First-principles data

DFT (PBEsol) gives the Mn-Pt-Ni compound MnPt2Ni9 (P-3m1, no. 164) an average DOS within approximately ±0.4 eV of the Fermi level of 1.334 states/eV per atom, a spin polarization near E_F of -35.22 %, a G_H of 100.3 GPa, a Young's modulus E in the Hill approximation of 261.4 GPa, a highest Γ-point phonon frequency of the simulation cell of 286.1 cm⁻¹ and a largest atomic spin magnetic moment of 3.374 Bohr magnetons.
DFT (PBEsol) predicts that CaMg5Se6 (C2/m) (at 2 GPa) has a volume per atom of 20.4 Å³ per atom.
HSE06 hybrid DFT predicts that the Ti-Ni-Al compound TiNiAl2 (P4/mmm, no. 123) has an average DOS within approximately ±0.2 eV of the Fermi level of 0.378 states/eV per atom and a ⟨v_F⟩ of 6.377 10⁵ m/s.
HSE06 hybrid DFT predicts that ScAgGeO4 (I-4, no. 82) has a formation enthalpy of -2.02 eV atom⁻¹.